Computed values

PET-OMat-S (machine-learned potential) run on orthorhombic CoNbSi2 in Pmmm finished: VRH shear modulus G = 49.52 GPa, VRH Young's modulus = 135.8 GPa, ν_H = 0.371, speed of sound (longitudinal, polycrystalline) = 6.113 km/s, aggregate shear-wave velocity V_S = 2.770 km/s, elastic Debye temperature θ_D = 391.6 K
r2SCAN+rVV10 run on rhombohedral GeSbScTe4 in R3m, (0001) biaxial strain, ε = -2% finished: elastic strain energy = 6.156 meV per atom, average in-plane stress (tensile positive) = -1.665 GPa
PBE+D3(BJ) run on trigonal MoS4Se4W3 in P3m1 finished: cell parameter a = 3.213 Å, c-axis length = 24.88 Å, crystallographic density D_x = 8.150 g/cm^3, mean distance to the closest neighbouring atom = 2.460 Å
CHGNet 0.3.0 (machine-learned potential) run on orthorhombic O8TaW2 in Cmmm finished: lowest zone-center optical phonon frequency (negative if imaginary) = -134.4 cm^-1